Computed values

According to r2SCAN, an orthorhombic KHf<sub>2</sub>S<sub>4</sub>(001) slab (Pnma, no. 62) has a work function Φ of 3.20 eV.
At the r2SCAN+rVV10 level, a rhombohedral Th<sub>2</sub>CAs(10-14) slab (R-3m, no. 166) shows a work function Φ of 2.87 eV.
According to r2SCAN, an orthorhombic Li<sub>2</sub>NbO<sub>3</sub>(103) slab (Immm, no. 71) has a work function Φ of 2.77 eV.
At the r2SCAN level, a cubic Pt<sub>3</sub>Ga<sub>3</sub>Ge<sub>4</sub>(321) slab (Im-3m, no. 229) shows a work function Φ of 4.50 eV.
According to r2SCAN, the (110) surface of TaGaAl2 (I-4m2) has a work function Φ of 4.03 eV.
At the r2SCAN level, a monoclinic Sc<sub>2</sub>Fe<sub>2</sub>RuAl(110) slab (C2/m, no. 12) shows a work function Φ of 3.13 eV.
According to r2SCAN, a rhombohedral Li<sub>6</sub>CuAl<sub>2</sub>(12-32) slab (R-3m, no. 166) has a work function Φ of 3.11 eV.
According to r2SCAN, a hexagonal ThAl<sub>3</sub>(30-31) slab (P6<sub>3</sub>/mmc, no. 194) has a work function Φ of 3.68 eV.
At the r2SCAN level, a trigonal Hf<sub>6</sub>Cd<sub>4</sub>Tl<sub>2</sub>N<sub>3</sub>(0001) slab (P-3m1, no. 164) shows a work function Φ of 4.00 eV.
At the r2SCAN level, an orthorhombic NiCuBi<sub>6</sub>(010) slab (Pmn2<sub>1</sub>, no. 31) (NM calculation) shows a work function Φ of 3.67 eV.
According to r2SCAN, an orthorhombic HfCuSi(013) slab (Pnma, no. 62) has a work function Φ of 4.21 eV.
At the r2SCAN level, an orthorhombic WNiBe(010) slab (Imma, no. 74) (NM calculation) shows a work function Φ of 4.33 eV.
According to r2SCAN, a tetragonal MnAlSi(001) slab (P4/nmm, no. 129) has a work function Φ of 4.80 eV.
At the r2SCAN level, an orthorhombic Co<sub>2</sub>FeSi(010) slab (Cmcm, no. 63) shows a work function Φ of 4.88 eV.
At the r2SCAN level, the (110) surface of Lu3Ru4Ge13 (Pm-3n) shows a work function Φ of 4.18 eV.
At the r2SCAN level, a hexagonal Cu<sub>5</sub>Zr<sub>12</sub>N<sub>18</sub>(10-10) slab (P-62m, no. 189) shows a work function Φ of 3.96 eV.